Relaxed structures from a DFT study of a Si dangling bond (backed by three O) near the interface of SiO2 on Si(001) (model 4)

They can include metastable forms and reference structures, such as a clean host or a free molecule. Learned potentials proposed many of the starting structures, and made any amorphous part.

A reaction's end (H7O109Si165, charge +1), relaxed in HSE06:
281
Lattice="11.5491 0 0 0 11.5491 0 0.6552 -0.0234 34.7783" pbc="T T T"
Si 10.501 0.007 0.252
O 7.778 7.355 0.289
Si 6.169 11.206 0.377
O 9.941 1.495 0.559
Si 6.223 7.719 0.579
Si 1.324 3.948 0.812
Si 1.317 11.543 0.807
O 6.226 1.189 0.92
Si 10.487 4.197 0.95
O 5.571 6.342 1.124
Si 1.484 7.694 1.092
Si 10.646 7.705 1.105
O 9.712 10.74 1.406
O 5.918 3.766 1.7
Si 1.872 1.949 2.037
Si 9.834 2.261 2.035
Si 6.005 9.551 2.045
Si 5.978 2.192 2.19
Si 1.99 5.717 2.246
Si 1.941 9.693 2.193
Si 5.859 5.289 2.325
Si 9.952 5.902 2.38
Si 9.886 9.449 2.396
Si 3.912 1.882 3.349
Si 4.008 9.597 3.372
Si 7.934 1.943 3.462
Si 7.884 5.717 3.51
Si 7.845 9.511 3.538
Si 0.095 1.92 3.551
Si 3.927 5.628 3.594
Si 0.223 5.746 3.78
Si 0.205 9.631 3.763
Si 3.985 7.667 4.803
Si 4.003 11.52 4.768
Si 7.896 11.521 4.806
Si 3.928 3.702 4.898
Si 7.914 3.809 4.899
Si 7.819 7.616 4.909
Si 0.163 0.045 4.986
Si 0.152 3.773 5.002
Si 0.203 7.686 5.061
Si 5.921 3.784 6.188
Si 5.882 7.653 6.22
Si 5.939 11.539 6.152
Si 2.081 3.752 6.328
Si 9.774 3.804 6.32
Si 2.157 7.677 6.315
Si 9.752 7.655 6.279
Si 2.138 11.536 6.253
Si 9.756 11.526 6.271
Si 5.921 9.606 7.545
Si 5.941 1.883 7.575
Si 2.118 5.719 7.628
Si 5.904 5.714 7.561
Si 9.777 5.74 7.637
Si 2.124 9.616 7.638
Si 9.766 9.586 7.614
Si 2.114 1.858 7.679
Si 9.762 1.878 7.653
Si 7.827 5.736 8.937
Si 7.829 9.581 8.939
Si 4.053 1.897 8.993
Si 7.835 1.89 8.983
Si 11.705 1.866 8.99
Si 0.171 5.732 8.961
Si 4.032 5.714 8.983
Si 4.049 9.609 8.989
Si 11.709 9.579 8.959
Si 7.848 3.837 10.317
Si 11.713 3.813 10.328
Si 4.04 7.648 10.324
Si 11.722 7.645 10.32
Si 7.841 7.651 10.302
Si 4.046 11.534 10.35
Si 7.837 11.492 10.301
Si 11.688 11.493 10.332
Si 4.044 3.815 10.367
Si 2.089 3.809 11.687
Si 5.973 3.839 11.726
Si 9.773 3.846 11.675
Si 2.105 7.624 11.672
Si 5.954 7.636 11.704
Si 9.777 7.65 11.655
Si 2.083 11.497 11.651
Si 5.968 11.524 11.709
Si 9.744 11.509 11.667
Si 2.06 1.866 13.005
Si 9.716 1.91 12.999
Si 2.103 9.563 12.987
Si 5.928 9.576 13.021
Si 9.775 9.574 13.001
Si 6.032 1.912 13.058
Si 2.109 5.715 13.08
Si 5.985 5.739 13.127
Si 9.789 5.758 13.071
Si 4.047 1.803 14.262
Si 11.629 1.889 14.313
Si 7.852 9.607 14.346
Si 11.727 9.599 14.314
Si 11.715 5.773 14.435
Si 4 9.498 14.366
Si 7.912 1.99 14.532
Si 4.039 5.688 14.461
Si 7.914 5.785 14.521
Si 4.055 11.448 15.634
Si 3.989 3.65 15.67
Si 11.635 3.784 15.706
Si 7.924 11.501 15.718
Si 11.696 11.522 15.658
Si 3.994 7.623 15.807
Si 7.844 7.775 15.8
Si 11.711 7.752 15.755
Si 8.034 3.935 16.018
Si 2.034 3.351 16.845
Si 2.116 0.283 16.864
Si 5.978 0.031 16.983
Si 9.788 8.149 17.062
Si 9.833 11.254 17.059
O 6.826 3.982 17.162
Si 5.923 7.602 17.153
Si 2.049 7.695 17.152
O 2.069 1.821 17.435
Si 5.482 3.103 17.376
Si 9.977 3.972 17.379
O 5.93 1.562 17.53
O 9.842 9.703 17.607
H 5.965 6.269 17.807
O 2.031 4.307 18.158
O 2.176 10.887 18.177
O 6.048 10.647 18.335
O 9.864 0.717 18.361
O 9.777 7.205 18.395
Si 1.865 5.86 18.57
Si 5.583 9.174 18.849
Si 2.441 9.409 18.766
Si 9.81 2.23 18.944
O 4.818 3.338 18.869
Si 10.361 5.79 18.936
O 3.997 9.239 19.179
O 0.397 5.96 19.26
O 3.116 6.083 19.562
O 8.337 2.415 19.692
O 10.898 2.453 20.144
O 1.62 9.462 20.172
Si 4.51 2.852 20.343
O 6.314 8.831 20.27
H 10.107 9.635 20.321
O 9.644 5.547 20.375
O 5.417 6.389 20.723
O 0.895 0.475 20.785
O 3.597 1.606 20.788
O 6.001 2.103 20.899
Si 3.952 5.753 20.875
Si 7.661 2.449 21.122
O 4.162 4.155 21.184
Si 6.316 7.597 21.32
Si 1.347 10.555 21.33
H 5.771 1.315 21.444
Si 11.661 1.753 21.384
O 7.813 7.07 21.509
Si 9.286 6.449 21.676
Si 10.319 9.267 21.723
O 7.658 3.836 21.91
O 10.337 7.65 21.891
O 8.073 1.272 22.129
O 3.082 6.348 22.07
O 2.717 10.944 22.138
Si 3.529 0.785 22.24
O 0.985 2.842 22.224
O 11.741 9.89 22.245
H 4.942 0.433 22.539
O 10.638 1.119 22.45
O 9.082 9.886 22.577
O 5.676 7.996 22.746
O 9.314 5.483 22.988
Si 9.284 1.383 23.246
Si 8.407 4.198 23.328
O 3.006 1.79 23.383
Si 1.875 2.948 23.601
Si 2.825 5.997 23.614
O 9.264 2.905 23.789
O 2.542 4.408 23.77
O 1.531 6.865 24.043
Si 8.724 10.248 24.108
Si 5.377 7.559 24.273
O 9.101 0.267 24.371
O 4.184 6.464 24.377
O 7.144 10.133 24.362
O 7.311 4.477 24.465
O 1.026 2.639 24.941
O 6.732 6.946 24.928
O 9.558 9.245 25.029
O 5.019 8.877 25.138
Si 0.903 7.067 25.513
Si 7.215 5.584 25.64
Si 6.106 9.998 25.596
O 11.155 6.112 25.723
O 11.958 8.583 25.837
O 5.227 2.409 25.88
O 5.32 11.377 25.855
H 5.43 3.289 26.21
Si 10.469 9.039 26.34
O 8.641 5.679 26.364
Si 0.912 2.297 26.524
O 2.1 6.564 26.47
O 6.112 5.131 26.741
Si 5.502 1.126 26.811
O 11.247 1.267 26.765
Si 10.041 6.244 26.904
O 6.971 9.54 26.896
O 2.264 1.573 27.004
O 9.884 7.821 27.238
O 10.4 10.388 27.175
O 7.001 1.088 27.398
O 0.687 3.613 27.426
Si 10.647 0.256 27.875
O 2.708 10.69 27.922
Si 2.586 6.589 28.003
O 4.512 1.051 28.103
Si 5.706 5.911 28.123
O 4.115 6.104 28.122
Si 2.934 0.728 28.197
O 10.554 5.442 28.205
O 6.545 7.288 28.207
Si 6.432 8.9 28.288
O 4.863 9.238 28.254
O 9.333 0.951 28.466
O 2.456 8.114 28.488
Si 11.897 4.632 28.637
Si 3.345 9.432 28.705
Si 7.813 1.343 28.762
O 1.607 5.632 28.848
O 11.629 11.483 29.104
O 7.643 2.899 29.16
O 6.155 5.039 29.377
O 7.225 9.503 29.552
O 2.3 1.098 29.654
O 7.257 0.497 30.009
O 11.645 3.909 30.04
Si 6.724 3.761 30.161
Si 0.948 0.472 30.346
O 3.4 9.733 30.267
O 5.44 2.96 30.739
Si 7.304 10.612 30.744
H 7.319 6.775 30.991
O 11.62 1.564 31.136
O 7.629 4.28 31.399
O 1.313 10.811 31.36
Si 11.666 3.144 31.46
O 6.853 7.453 31.481
Si 2.526 9.771 31.606
O 8.664 10.564 31.632
O 6.022 10.514 31.715
O 2.004 8.295 32.031
O 4.534 1.086 32.347
Si 5.009 2.609 32.267
O 1.452 3.335 32.322
O 4.354 7.133 32.275
O 10.45 3.658 32.377
Si 5.903 7.015 32.708
O 3.578 10.255 32.725
Si 4.937 11.119 32.744
O 3.907 3.639 32.815
O 2.216 5.731 32.827
Si 2.863 7.206 32.887
Si 7.18 4.22 32.971
Si 9.213 10.312 33.141
O 6.323 2.866 33.185
O 6.246 5.514 33.2
O 9.549 8.732 33.189
Si 2.455 4.176 33.257
O 10.063 6.125 33.303
O 10.596 11.081 33.558
Si 10.016 4.526 33.683
O 8.449 4.179 33.942
O 6.148 8.034 33.946
Si 9.788 7.477 34.174
O 8.087 10.8 34.204
H 2.748 0.02 34.339
O 5.483 11.089 34.252
O 2.895 7.688 34.418

A reaction's end (H7O109Si165, charge +1), relaxed in HSE06:
281
Lattice="11.5491 0 0 0 11.5491 0 0.6552 -0.0234 34.7783" pbc="T T T"
Si 10.501 0.012 0.256
O 7.772 7.356 0.288
Si 6.17 11.209 0.382
O 9.938 1.499 0.557
Si 6.218 7.723 0.581
Si 1.327 3.952 0.82
Si 1.316 11.547 0.808
O 6.224 1.193 0.921
Si 10.489 4.201 0.954
O 5.563 6.349 1.128
Si 1.479 7.694 1.092
Si 10.641 7.708 1.103
O 9.712 10.748 1.412
O 5.91 3.771 1.698
Si 1.87 1.951 2.04
Si 9.831 2.264 2.034
Si 6.001 9.553 2.047
Si 5.974 2.197 2.19
Si 1.937 9.695 2.191
Si 5.853 5.292 2.326
Si 1.986 5.721 2.252
Si 9.947 5.906 2.381
Si 9.882 9.451 2.396
Si 3.909 1.885 3.35
Si 4.002 9.599 3.37
Si 7.929 1.947 3.46
Si 7.878 5.719 3.508
Si 7.841 9.513 3.537
Si 0.09 1.922 3.551
Si 3.922 5.631 3.597
Si 0.218 5.749 3.782
Si 0.201 9.631 3.761
Si 3.978 7.67 4.803
Si 3.996 11.522 4.766
Si 7.889 11.524 4.801
Si 3.92 3.705 4.898
Si 7.907 3.812 4.897
Si 7.812 7.618 4.906
Si 0.155 0.046 4.984
Si 0.144 3.775 5.001
Si 0.197 7.689 5.061
Si 5.931 11.542 6.148
Si 5.913 3.786 6.185
Si 5.875 7.656 6.217
Si 2.13 11.538 6.25
Si 2.072 3.755 6.326
Si 9.766 3.807 6.318
Si 2.15 7.68 6.314
Si 9.744 7.657 6.276
Si 9.748 11.528 6.266
Si 5.912 9.609 7.54
Si 5.932 1.885 7.571
Si 9.752 1.881 7.648
Si 2.108 5.722 7.625
Si 5.895 5.717 7.557
Si 9.767 5.743 7.634
Si 2.115 9.618 7.635
Si 9.755 9.589 7.607
Si 2.104 1.86 7.676
Si 7.816 5.739 8.933
Si 7.819 9.584 8.932
Si 4.043 1.899 8.988
Si 7.824 1.893 8.977
Si 11.693 1.869 8.985
Si 4.022 5.716 8.979
Si 11.709 5.735 8.958
Si 4.04 9.611 8.984
Si 11.697 9.582 8.951
Si 7.835 3.839 10.312
Si 11.699 3.816 10.322
Si 4.03 7.65 10.318
Si 11.708 7.65 10.313
Si 7.829 7.655 10.295
Si 4.035 11.536 10.344
Si 7.825 11.495 10.293
Si 11.673 11.495 10.324
Si 4.033 3.816 10.361
Si 9.762 7.655 11.648
Si 2.069 11.498 11.64
Si 2.076 3.81 11.678
Si 5.96 3.84 11.722
Si 9.759 3.85 11.67
Si 2.092 7.627 11.661
Si 5.943 7.639 11.699
Si 5.957 11.527 11.702
Si 9.73 11.512 11.66
Si 2.043 1.865 12.991
Si 9.699 1.913 12.992
Si 2.091 9.565 12.975
Si 5.915 9.581 13.013
Si 9.756 9.578 12.994
Si 6.019 1.912 13.054
Si 2.092 5.719 13.066
Si 5.974 5.742 13.119
Si 9.771 5.763 13.063
Si 4.028 1.804 14.246
Si 11.613 1.891 14.3
Si 7.833 9.611 14.345
Si 11.713 9.598 14.298
Si 4.021 5.695 14.441
Si 11.698 5.77 14.422
Si 3.986 9.511 14.357
Si 7.899 1.991 14.53
Si 7.902 5.783 14.519
Si 3.98 3.658 15.639
Si 4.042 11.458 15.634
Si 11.682 11.52 15.638
Si 11.618 3.783 15.694
Si 11.687 7.75 15.737
Si 7.904 11.505 15.719
Si 3.98 7.631 15.787
Si 7.818 7.775 15.794
Si 8.025 3.933 16.022
Si 2.095 0.307 16.85
Si 2.028 3.374 16.822
Si 5.96 0.055 16.992
Si 9.766 8.135 17.05
Si 9.823 11.237 17.039
Si 5.893 7.61 17.149
Si 2.031 7.711 17.124
O 6.813 3.996 17.155
O 2.045 1.844 17.416
Si 5.454 3.131 17.36
Si 9.972 3.949 17.385
O 5.908 1.588 17.524
O 9.834 9.688 17.595
H 5.931 6.277 17.803
O 2.009 4.348 18.12
O 2.129 10.934 18.192
O 9.884 0.683 18.348
O 6.026 10.652 18.329
O 9.752 7.188 18.382
Si 1.86 5.889 18.561
Si 2.42 9.436 18.717
O 4.709 3.409 18.785
Si 5.552 9.186 18.845
Si 9.85 2.19 18.949
Si 10.358 5.781 18.924
O 0.391 5.989 19.248
O 3.959 9.272 19.175
O 3.097 6.122 19.567
O 8.497 2.368 19.832
O 11.113 2.339 20.013
O 1.556 9.494 20.13
Si 4.626 2.861 20.292
O 6.278 8.811 20.257
H 10.174 9.671 20.328
O 9.664 5.532 20.374
O 3.615 1.609 20.628
O 6.033 2.245 20.724
O 5.415 6.357 20.726
Si 3.943 5.721 20.86
Si 7.557 2.422 21.135
O 4.101 4.127 21.14
O 1.254 0.651 21.219
Si 6.314 7.573 21.303
Si 11.627 1.871 21.442
Si 1.45 10.419 21.417
O 7.828 7.077 21.472
Si 9.29 6.437 21.666
Si 10.329 9.258 21.723
Si 2.882 0.907 21.852
O 7.687 3.825 21.931
O 10.353 7.646 21.868
O 3.094 6.336 22.072
O 2.907 10.829 22.054
O 7.972 1.268 22.199
O 10.552 1.083 22.302
O 0.801 3.024 22.31
O 11.77 9.89 22.279
H 5.339 0.313 22.599
O 9.11 9.879 22.58
O 5.706 7.977 22.742
O 9.326 5.494 22.991
H 5.07 0.626 23.224
Si 9.239 1.375 23.206
O 2.81 1.783 23.189
Si 8.447 4.177 23.318
Si 1.806 3.019 23.623
Si 2.859 6.009 23.62
O 9.348 2.894 23.752
O 2.564 4.418 23.804
O 1.566 6.878 24.056
Si 8.766 10.25 24.116
Si 5.426 7.542 24.272
O 9.177 0.262 24.352
O 4.218 6.462 24.383
O 7.194 10.137 24.39
O 7.391 4.43 24.505
O 6.778 6.912 24.91
O 1.035 2.653 24.982
O 9.613 9.24 25.02
O 5.075 8.856 25.146
Si 0.935 7.064 25.529
Si 7.261 5.561 25.648
Si 6.146 9.988 25.613
O 11.181 6.117 25.733
O 5.204 2.385 25.867
O 12.002 8.584 25.851
O 5.344 11.356 25.881
H 5.431 3.269 26.17
Si 10.509 9.042 26.344
O 8.67 5.686 26.4
O 2.124 6.543 26.484
Si 0.923 2.305 26.567
O 6.142 5.121 26.739
Si 5.511 1.121 26.816
O 11.247 1.291 26.801
Si 10.073 6.252 26.921
O 7.007 9.535 26.917
O 2.272 1.563 27.019
O 9.92 7.832 27.247
O 10.432 10.398 27.165
O 7.013 1.121 27.398
O 0.72 3.623 27.463
Si 10.657 0.254 27.893
O 2.732 10.684 27.93
Si 2.619 6.581 28.015
O 4.526 1.05 28.113
Si 5.737 5.899 28.122
O 4.145 6.094 28.124
Si 2.95 0.721 28.212
O 10.593 5.462 28.227
O 6.571 7.278 28.208
Si 6.459 8.889 28.303
O 4.892 9.237 28.273
O 9.332 0.919 28.488
O 2.488 8.109 28.486
Si 11.927 4.647 28.67
Si 3.371 9.428 28.714
Si 7.817 1.337 28.774
O 1.644 5.636 28.878
O 11.643 11.473 29.115
O 7.676 2.889 29.194
O 6.181 5.025 29.374
O 7.251 9.485 29.571
O 2.313 1.092 29.666
O 7.237 0.482 30.002
O 11.663 3.924 30.069
Si 6.742 3.757 30.176
O 3.408 9.729 30.276
Si 0.958 0.469 30.358
O 5.454 2.957 30.746
Si 7.308 10.605 30.752
H 7.361 6.747 31.04
O 11.623 1.564 31.135
O 7.632 4.287 31.419
O 1.321 10.81 31.373
Si 11.668 3.141 31.48
O 6.846 7.426 31.478
Si 2.532 9.765 31.615
O 8.668 10.578 31.639
O 6.026 10.499 31.723
O 2.005 8.289 32.032
O 4.542 1.077 32.343
Si 5.014 2.603 32.27
O 4.353 7.126 32.277
O 1.448 3.318 32.352
O 10.445 3.651 32.388
Si 5.9 7.007 32.714
O 3.582 10.247 32.734
Si 4.941 11.112 32.748
O 3.908 3.63 32.814
O 2.217 5.721 32.824
Si 2.862 7.198 32.888
Si 7.178 4.218 32.989
Si 9.215 10.315 33.147
O 6.324 2.861 33.194
O 6.241 5.508 33.219
O 9.543 8.733 33.188
Si 2.459 4.17 33.267
O 10.053 6.123 33.303
O 10.6 11.079 33.563
Si 10.014 4.525 33.691
O 6.144 8.034 33.945
O 8.448 4.176 33.959
Si 9.783 7.477 34.174
O 8.089 10.803 34.21
H 2.746 0.026 34.338
O 5.486 11.09 34.256
O 2.891 7.679 34.419
